DFT results

a Zr$_{5}$C$_{2}$N$_{3}$(100) slab (space group C2/m, No. 12) (10.9 Å thick film) was studied in PBEsol, where its specific surface energy equals 2.11 J m⁻².
The (10-10) surface of MgYGa (space group P-62m) (12.3 Å film) was studied in PET-OMAD-S (machine-learned potential), where its specific surface energy equals 1.27 J m⁻².
Within PBE, the (111) surface of Pt (space group Fm-3m) (11.5 Å film) is found to have a specific surface energy of 1.50 J m⁻². Experimentally, Pt (Fm-3m) has a mean surface energy of 2.28 J/m² (polycrystal).
a hexagonal gadolinium oxide(0001) slab (5.8 Å thick film) was studied in PET-OMat-S (machine-learned potential), where its specific surface energy equals 0.70 J m⁻².
an InAuSb$_{2}$(11$\bar{2}$0) slab (space group R3m, No. 160) (6.8 Å thick film) was studied in PBE, where its specific surface energy equals 0.21 J m⁻².
a 2H-silver(0001) slab (7.1 Å thick film) was studied in EAM (force field), where its specific surface energy equals 0.85 J m⁻². In experiments on Ag (phase not stated), the mean surface energy is 1.12 J/m² (at melting point).
a Li$_{2}$ClBr(110) slab (space group P4/mmm, No. 123) (21.4 Å thick film) was studied in PBE, where its specific surface energy equals 0.08 J m⁻².
a MnAu$_{2}$(001) slab (space group I4/mmm, No. 139) (12.9 Å thick film) was studied in PBEsol, where its specific surface energy equals 1.63 J m⁻².